formula & space group & case & functional & result \\
\hline
sodium aurate & I4$_{1}$/amd, #141 & - & r²SCAN & mass per unit volume 8.54 g/cm³; E$_{hull}$ (compound itself excluded from the hull) -145 meV per atom; cohesive energy 3.44 eV/atom \\
IrThSb$_{3}$ & Pbcm, #57 & (1 0 2) surface plane & r²SCAN & work function 4.27 eV \\
Hf2Pt2InAs & I-42d & - & HSE & calculated direct band gap 1.26 eV \\
tetraphosphorus hexasulfide & P2$_{1}$/c, #14 & (0 1 0) surface plane & r2SCAN+rVV10 & E$_{surf}$ 0.13 J m-2 \\